DFT results

gas-phase reaction WF6(thf) → WF6 + THF, thf: tetrahydrofuran; CCSD(T)//PBE0-D3(BJ); bond dissociation enthalpy at 298 K 17.6 kJ/mol
gas-phase reaction InMe2(OCH2CF3) → InMe2 + OCH2CF3; PBE0-D3(BJ) (remark: not checked against measurements); bond dissociation enthalpy at 298 K 341.1 kJ/mol; reaction entropy at 298 K and 1 bar 186 J/(mol K)
the gas-phase reaction GeMe3(OSiMe3) → GeMe3 + OSiMe3; PBE0-D3(BJ) (remark: not checked against measurements); bond dissociation enthalpy at 298 K 446.9 kJ/mol; reaction entropy at 298 K and 1 bar 183 J/(mol K)
the gas-phase reaction InH2Me → InH2 + Me; CCSD(T)//PBE0-D3(BJ) (remark: not checked against measurements); bond dissociation enthalpy at 298 K 268.7 kJ/mol
the gas-phase reaction Si(NEtMe)(OMe)3 → Si(NEtMe)(OMe)2 + OMe; ωB97M-V//PBE0-D3(BJ) (remark: not checked against measurements); bond dissociation enthalpy at 298 K 514.1 kJ/mol; Gibbs energy of reaction at 298 K and 1 bar 460 kJ/mol; Gibbs energy of reaction at 500 K and 1 bar 422 kJ/mol; Gibbs energy of reaction at 700 K and 1 bar 384 kJ/mol
gas-phase reaction Bi(NEt2)3 → Bi(NEt2)2 + NEt2; ωB97M-V//PBE0-D3(BJ) (remark: not checked against measurements); bond dissociation enthalpy at 298 K 182.3 kJ/mol; Gibbs energy of reaction at 298 K and 1 bar 118 kJ/mol; Gibbs energy of reaction at 500 K and 1 bar 75 kJ/mol; Gibbs energy of reaction at 700 K and 1 bar 32 kJ/mol
gas-phase reaction NbOCl3 → NbOCl2 + Cl; PBE0-D3(BJ) (remark: not checked against measurements); bond dissociation enthalpy at 298 K 436.4 kJ/mol; reaction entropy at 298 K and 1 bar 153 J/(mol K)
gas-phase reaction ZnMe(OSiH3) → ZnMe + OSiH3; CCSD(T)//PBE0-D3(BJ) (remark: not checked against measurements); bond dissociation enthalpy at 298 K 474.0 kJ/mol
the gas-phase reaction AlBr3 → AlBr2 + Br; PBE0-D3(BJ) (remark: not checked against measurements); bond dissociation enthalpy at 298 K 395.5 kJ/mol; reaction entropy at 298 K and 1 bar 142 J/(mol K)
the gas-phase reaction BHEt2 → BHEt + Et; PBE0-D3(BJ) (remark: not checked against measurements); bond dissociation enthalpy at 298 K 407.9 kJ/mol; reaction entropy at 298 K and 1 bar 192 J/(mol K)
gas-phase reaction SiH2F2 → SiH2F + F; r2SCAN-D4//PBE0-D3(BJ); bond dissociation enthalpy at 298 K 645.6 kJ/mol
the gas-phase reaction Rh(Me-amd)(cod) → Rh(Me-amd) + cod, Me-amd: N,N'-dimethylacetamidinato, cod: 1,5-cyclooctadiene; r2SCAN-D4//PBE0-D3(BJ) (remark: not checked against measurements; a ground state's spin is unsure; the program warned about an electronic state); bond dissociation enthalpy at 298 K 402.8 kJ/mol
gas-phase reaction ZnCl(OMe) → ZnCl + OMe; r2SCAN-D4//PBE0-D3(BJ) (remark: not checked against measurements); bond dissociation enthalpy at 298 K 317.7 kJ/mol
gas-phase reaction W(OiPr)6 → W(OiPr)5 + OiPr; ωB97M-V//PBE0-D3(BJ) (remark: not checked against measurements); bond dissociation enthalpy at 298 K 315.2 kJ/mol; Gibbs energy of reaction at 298 K and 1 bar 245 kJ/mol; Gibbs energy of reaction at 500 K and 1 bar 196 kJ/mol; Gibbs energy of reaction at 700 K and 1 bar 148 kJ/mol
gas-phase reaction SeCl(NiPr2) → SeCl + NiPr2; r2SCAN-D4//PBE0-D3(BJ) (remark: not checked against measurements); bond dissociation enthalpy at 298 K 214.1 kJ/mol
gas-phase reaction Pt(PMe3)3 → Pt(PMe3)2 + PMe3; CCSD(T)//PBE0-D3(BJ) (remark: not checked against measurements); bond dissociation enthalpy at 298 K 89.7 kJ/mol
gas-phase reaction PH2(OtBu) → PH2 + OtBu; PBE0-D3(BJ) (remark: not checked against measurements); bond dissociation enthalpy at 298 K 312.4 kJ/mol; reaction entropy at 298 K and 1 bar 171 J/(mol K)
gas-phase reaction V(iBu)Cl3 → VCl3 + iBu; r2SCAN-D4//PBE0-D3(BJ); bond dissociation enthalpy at 298 K 185.5 kJ/mol
gas-phase reaction GeMe3(NHEt) → GeMe3 + NHEt; ωB97M-V//PBE0-D3(BJ) (remark: not checked against measurements); bond dissociation enthalpy at 298 K 339.5 kJ/mol; Gibbs energy of reaction at 298 K and 1 bar 287 kJ/mol; Gibbs energy of reaction at 500 K and 1 bar 250 kJ/mol; Gibbs energy of reaction at 700 K and 1 bar 213 kJ/mol
gas-phase reaction Cr(PF3)5 → Cr(PF3)4 + PF3; ωB97M(2)//PBE0-D3(BJ) (remark: this method missed its lab check); bond dissociation enthalpy at 298 K 188.5 kJ/mol
the gas-phase reaction Zr(NMe2)3(dmae) → Zr(NMe2)3 + dmae, dmae: 2-dimethylaminoethoxo; PBE0-D3(BJ) (remark: not checked against measurements); bond dissociation enthalpy at 298 K 480.9 kJ/mol; reaction entropy at 298 K and 1 bar 217 J/(mol K)
gas-phase reaction VO(OEt)3 → VO(OEt)2 + OEt; CCSD(T)//PBE0-D3(BJ) (remark: not checked against measurements); bond dissociation enthalpy at 298 K 372.3 kJ/mol
gas-phase reaction Si(CF3)4 → Si(CF3)3 + CF3; r2SCAN-D4//PBE0-D3(BJ); bond dissociation enthalpy at 298 K 314.5 kJ/mol
gas-phase reaction SiF3(OMe) → SiF2(OMe) + F; r2SCAN-D4//PBE0-D3(BJ); bond dissociation enthalpy at 298 K 665.0 kJ/mol
gas-phase reaction Si(CH2SiMe3)Cl3 → SiCl3 + CH2SiMe3; PBE0-D3(BJ); bond dissociation enthalpy at 298 K 383.8 kJ/mol; reaction entropy at 298 K and 1 bar 204 J/(mol K)
gas-phase reaction LiF → Li + F; r2SCAN-D4//PBE0-D3(BJ) (remark: not checked against measurements); bond dissociation enthalpy at 298 K 557.5 kJ/mol
gas-phase reaction Zr(SiH3)(OMe)3 → Zr(OMe)3 + SiH3; r2SCAN-D4//PBE0-D3(BJ) (remark: not checked against measurements); bond dissociation enthalpy at 298 K 241.0 kJ/mol
gas-phase reaction MoOF3 → MoF3 + O; r2SCAN-D4//PBE0-D3(BJ) (remark: not checked against measurements); bond dissociation enthalpy at 298 K 609.2 kJ/mol
gas-phase reaction TiCpCl3 → TiCpCl2 + Cl; CCSD(T)//PBE0-D3(BJ); bond dissociation enthalpy at 298 K 354.3 kJ/mol
gas-phase reaction B(SH)3 → B(SH)2 + SH; r2SCAN-D4//PBE0-D3(BJ) (remark: not checked against measurements); bond dissociation enthalpy at 298 K 401.2 kJ/mol
the gas-phase reaction Ti(NMe2)3(OCH2CF3) → Ti(NMe2)3 + OCH2CF3; ωB97M(2)//PBE0-D3(BJ) (remark: not checked against measurements); bond dissociation enthalpy at 298 K 468.1 kJ/mol
gas-phase reaction AlCl3(AsH3) → AlCl3 + AsH3; PBE0-D3(BJ) (remark: this method missed its lab check); bond dissociation enthalpy at 298 K 68.6 kJ/mol; reaction entropy at 298 K and 1 bar 137 J/(mol K)